Calculated properties

Calculations on AgMnF4·4H2O in P21/m with r2SCAN+U+rVV10 yield an atomic volume of 9.4 A^3/atom. With r2SCAN, we obtain for ZnFeMg14 in Amm2 an atomic volume of 21.0 A^3/atom.